Calculated properties

formula  space group  functional  result
Bi<sub>2</sub>CaO<sub>5</sub>  Cmcm, #63  r2SCAN  unscreened intraband plasma energy 2.96 eV; unscreened plasma energy (minimum over polarisation directions) 0.69 eV; lowest volume plasmon energy E<sub>p</sub> 1.99 eV; onset of interband transitions 0.30 eV; photon-energy span of the clear window above the plasmon 0.31 eV; α<sub>s</sub> (opaque sample) 69 %
SnCuPt<sub>2</sub>  P4/mmm, #123  r2SCAN  unscreened intraband plasma energy 6.42 eV; unscreened plasma energy (minimum over polarisation directions) 5.35 eV; lowest volume plasmon energy E<sub>p</sub> 15.17 eV; α<sub>s</sub> (opaque sample) 41 %; visible light transmittance of a 10 nm film 24 %; hyperbolic spectral bandwidth Δ(ħω) 0.00 eV
RhIn4  P4/mmm  r2SCAN  unscreened intraband plasma energy 6.26 eV; unscreened plasma energy (minimum over polarisation directions) 6.12 eV; lowest volume plasmon energy E<sub>p</sub> 11.91 eV; localized surface plasmon resonance quality factor −ε<sub>1</sub>/ε<sub>2</sub> at 633 nm 0.55; α<sub>s</sub> (opaque sample) 32 %; visible light transmittance of a 10 nm film 27 %
Ti3SbS8  R-3m  r2SCAN+rVV10  unscreened intraband plasma energy 1.59 eV; unscreened plasma energy (minimum over polarisation directions) 0.21 eV; lowest volume plasmon energy E<sub>p</sub> 8.10 eV; onset of interband transitions 0.60 eV; α<sub>s</sub> (opaque sample) 64 %; visible light transmittance of a 10 nm film 48 %